Computed values

r2SCAN+rVV10 run on orthorhombic InNbO2F2 (Pca21, orthorhombic) finished: formation energy per atom = -2.65 eV/atom
Boltzmann equation in PBEsol run on rhombohedral Mg4NiO5 (R-3m, rhombohedral), temperature: 300 finished: mean relative phonon linewidth at 300 K (BTE, PBEsol) = 0.90 %, relative contribution of phonon coherences to the lattice thermal conductivity at 300 K (BTE, PBEsol) = 3.00 %
HSE06 hybrid DFT run on tetragonal HfTiO4 (I41/a, tetragonal) finished: calculated VBM–CBM gap = 4.97 eV [measured: HfTiO4 (orthorhombic, Pbcn): optical gap 3.42 eV (film, annealed, indirect allowed transition, XPS Hf:Ti 0.38:0.62, optical absorption)]
r2SCAN meta-GGA run on cubic Cs3RbAuCl3 (Pm-3m, cubic) finished: net magnetic moment μ = 0.00 μB per atom
r2SCAN meta-GGA run on cubic Si5As6H2 (I-43m, cubic) finished: bulk modulus B0 = 40 GPa
r2SCAN meta-GGA run on orthorhombic BaAg8(001) slab (Imm2, orthorhombic) finished: surface energy per unit area = 0.64 J m-2
r2SCAN+rVV10 run on InAl2Sb3 (P-4m2) finished: bulk modulus B0 = 54 GPa
r2SCAN+rVV10 run on triclinic TlNbI3Br2Cl(010) slab (P1, triclinic) (remark: may be polar) finished: surface energy per unit area = 0.18 J m-2
r2SCAN+rVV10 run on cubic BiSb (Fm-3m, cubic) finished: current spin polarization (I_maj − I_min)/(I_maj + I_min) = 0.00 %, Fermi velocity (RMS average) = 9.84 10⁵ m/s, lowest Drude plasma frequency in any crystal direction = 5.33 eV, resistivity × mean free path (ρλ) = 19.1 10⁻¹⁶ Ω m², (ρλ)_min (best transport axis) = 19.1 10⁻¹⁶ Ω m², worst-axis ρλ product = 19.1 10⁻¹⁶ Ω m²
HSE06 hybrid DFT run on tetragonal Li2BeSiO4 (I-4, tetragonal), temperature: 300 finished: largest principal value of the lattice thermal conductivity tensor at 300 K (HSE06, phonon BTE) = 30.56 W/(m K), average isotopically pure lattice thermal conductivity at 300 K (BTE, HSE06) = 28.05 W/(m K), 4ph share of the total scattering rate of heat-carrying phonons at 300 K (HSE06 phonon BTE) = 4.4 %, thermal-conductivity-weighted median phonon mean free path at 300 K from HSE06 BTE calculations = 44.8 nm, κL along a at 300 K (HSE06, BTE) = 25.80 W/(m K), lattice contribution to the thermal conductivity along b at 300 K (Boltzmann transport, HSE06 hybrid functional) = 25.80 W/(m K)
r2SCAN+rVV10 run on Bi2PTe3I2Br (Cm), (001) surface finished: surface energy per unit area = 0.14 J m-2
r2SCAN meta-GGA run on cubic HfCu3 (Fm-3m, cubic) finished: mean atomic volume = 13.9 Å3/atom